Calculated properties

DFT (r2SCAN) run on trigonal HfCu2P2 (space group P-3m1) finished: superconducting transition temperature for μ* = 0.10 = 0.00 K, superconducting transition temperature for μ* = 0.16 = 0.00 K
r²SCAN+rVV10 and HSE06 run on triclinic RhS2O6F2 (space group P-1) finished: highest polar longitudinal optical phonon frequency = 1351 cm-1